DFT results

We ran r2SCAN+rVV10 on bismuth thiophosphate (BiPS4) in P21/c and found that its minimum P–S interatomic distance is 2.02 Å and its minimum Bi–S interatomic distance is 2.75 Å.
When Pd2CuAl in P4/mmm is calculated with r2SCAN meta-GGA, the average volume per atom is 13.6 Å³ per atom.